Computed values

HISS + transition-state theory with r²SCAN prefactors predicts that oxygen vacancy in amorphous In–Ga–Zn–O (In:Ga:Zn = 2:1:3) (number of atoms: 162, sample index: 6) (remark: a learned potential made the glass; not checked against measurements) has a log10 of the diffusion pre-exponential factor D$_0$ in cm²/s, charge state +2, 100 to 400 °C of -1.4.
DD-PBE0 + transition-state theory with r²SCAN prefactors predicts that H interstitial defect in a low-density amorphous InGaZnO$_4$ network (5.53 g cm⁻³) (number of atoms: 168, sample index: 8) (remark: a learned potential made the glass; the activation energy is too high, to judge by measurements) has a log10 of the diffusion pre-exponential factor D$_0$ in cm²/s, charge state +1, 100 to 400 °C of -1.2.